DFT results

| formula | space group | system | functional | remark | defect formation energy [eV] |
|---|---|---|---|---|---|
| orthorhombic La5Ge2Sb | Fmmm, no. 69 | neutral native Ge interstitial (Ge_i), 32-atom supercell, referenced to the pure elements | DFT-PBEsol | - | -0.22 |
| tetragonal Ca2Pt2Pd2P3 | I-4m2, no. 119 | neutral P vacancy defect (VP) (5-fold site), 36-atom supercell, referenced to the pure elements | DFT-PBEsol | doubtful: it relaxed to a cell whose proportions differ from the given one's by over 8% | 2.78 |
| tetragonal Y2Sc4Ge3O2 | I4/mmm, no. 139 | neutral interstitial H (H_i), 33-atom supercell, referenced to the pure elements | DFT (r2SCAN) | - | -0.50 |
| trigonal CaH2CdO2Cl2 | P3m1, no. 156 | neutral Cd-on-Ca antisite (CdCa), 32-atom supercell, referenced to the pure elements | DFT (r2SCAN) | - | 4.22 |
| monoclinic PdAu3Al | C2/m, no. 12 | neutral Pd vacancy defect (VPd), 30-atom supercell, referenced to the pure elements | DFT (LDA) | doubtful: it includes the strain energy of another functional's geometry | 1.88 |
| trigonal Ti2Mo2S5Te3 | P3m1, no. 156 | neutral S vacancy defect (VS) (site 4 of 5), 36-atom supercell, referenced to the pure elements | rVV10 | - | 3.12 |
| ScHf3Pt12 | P4/mmm | neutral Pt vacancy (site 2 of 5), 32-atom cell, from the pure elements | PET-OMat-S (machine-learned potential) | - | 2.29 |
| orthorhombic ordered Ta0.5Nb1.5C | Pmn21, no. 31 | neutral Nb vacancy defect (VNb) (site 1 of 3), 24-atom supercell, referenced to the pure elements | r²SCAN+SOC | - | 4.96 |
| monoclinic Hf2TaSe3Te3 | Cm, no. 8 | neutral Te vacancy defect (VTe) (next to 2 Hf and 1 Ta), 27-atom supercell, referenced to the pure elements | optB88-vdW | doubtful: it includes the strain energy of another functional's geometry | 2.70 |
| orthorhombic YB | Cmcm, no. 63 | neutral Y vacancy defect (VY), 36-atom simulation cell, B-rich chemical potentials | DFT (LDA) | doubtful: it includes the strain energy of another functional's geometry | 2.37 |
| tetragonal MgZr3Pd12 | P4/mmm, no. 123 | neutral Mg-on-Pd antisite (MgPd) (site 3 of 5), 32-atom supercell, referenced to the pure elements | optB86b-vdW | doubtful: it includes the strain energy of another functional's geometry | 0.94 |
| In2Ga2P3As | P1 | neutral In-on-Ga antisite (site 4 of 4), 32-atom cell, from the pure elements | hybrid DFT (HSE06) | doubtful: it includes the strain energy of another functional's geometry | 0.35 |